CuLaAs2 in I4/mmm, no. 139 by r2SCAN meta-GGA -> net moment 0.00 μB/atom
HfPb2O6 in P21/c, no. 14 by HSE06+D3 -> net moment 0.00 μB/atom
PbRu2Th2 in Cmmm, no. 65 by r2SCAN meta-GGA -> net moment 0.00 μB/atom
KMnO4 in I-42m by r2SCAN meta-GGA -> net moment 0.00 μB/atom
Co2ThGe2 in I4/mmm, no. 139 by r2SCAN meta-GGA -> net moment 0.35 μB/atom
Be3Li2SiN4 in P-3m1, no. 164 by r2SCAN meta-GGA -> net moment 0.00 μB/atom
LaOI in P4/nmm by HSE06+D3 -> net moment 0.00 μB/atom
GaMgB3 in R-3m, no. 166 by r2SCAN meta-GGA -> net moment 0.00 μB/atom
Ba3Al2Ge2 in Immm by r²SCAN+rVV10 -> net moment 0.00 μB/atom
SnCs2O2 in P21/c, no. 14 by r²SCAN+rVV10 -> net moment 0.00 μB/atom
PbCuPd in P63/mmc, no. 194 by r²SCAN+rVV10 -> net moment 0.00 μB/atom
ThHf3Sb in Cmcm by r²SCAN+rVV10 -> net moment 0.00 μB/atom